Simulation summary

crystal & space group & method & remark & net magnetization [Bohr magnetons per atom] \\
\hline
orthorhombic Be4 Te5 Zn1 & Cmc2$_{1}$ & r2SCAN meta-GGA & - & 0.00 \\
YbCu7Mn4AlGe3Se16 & P1 & HSE06 hybrid DFT & the magnetic order is undecided & 0.00 \\
monoclinic B1 F1 Lu16 O55 Zr15 & Pm & r2SCAN meta-GGA & - & 0.00 \\
monoclinic Au1 Ba8 Bi8 Cl39 & P2 & HSEsol & - & 0.00 \\
orthorhombic Rh1 W1 & Pmma & r2SCAN meta-GGA & - & 0.00 \\
orthorhombic Pd1 Ta4 Te4 & Pbam & rev-vdW-DF2 & - & 0.00 \\
monoclinic O9 V3 Y1 & C2/c & r2SCAN meta-GGA & - & 0.00 \\
monoclinic Ba1 Cr4 S7 & P2$_{1}$/c & r2SCAN meta-GGA & - & 0.00 \\
trigonal C3 La1 O1 & P-3m1 & r2SCAN+rVV10 & - & 0.00 \\
monoclinic Ba2 F1 N3 O1 & C2/c & r2SCAN+rVV10 & - & 0.00 \\
monoclinic ordered Ga$_{0.75}$Al$_{0.25}$OF & C2 & optB86b-vdW & - & 0.00 \\
Li3Ba3CuZnGe2SiS12 & P1 & r2SCAN meta-GGA & - & 0.00 \\
rhombohedral Sc$_{3}$ZrC$_{2}$NH$_{2}$ & R3m & r2SCAN meta-GGA & - & 0.00 \\
chalcopyrite Ga$_{0.5}$Al$_{0.5}$As & I-42d & HSE06+D3 & - & 0.00 \\
trigonal Ga1 S3 Sc1 & P3c1 & r2SCAN+rVV10 & - & 0.00 \\
rhombohedral Sc1 Se2 Tl1 & R-3m & r2SCAN+rVV10 & - & 0.00 \\